DFT results

Calculations on Mg2LaAg (space group F-43m, No. 216) with SevenNet-l3i5 (machine-learned potential) yield an enthalpy of formation of -0.2 eV atom⁻¹. With WC, we obtain for LaAuCu4 (space group F-43m) an enthalpy of formation of -0.3 eV atom⁻¹. Calculations on ordered Mg0.5Cd0.25Zn0.25O (space group P-4m2, No. 115) with r2SCAN yield an enthalpy of formation of -2.1 eV atom⁻¹. Calculations on Ba2TiMn3As4O2 (space group Fmmm, No. 69) with PBEsol (remark: not the ground state) yield an enthalpy of formation of -1.1 eV atom⁻¹.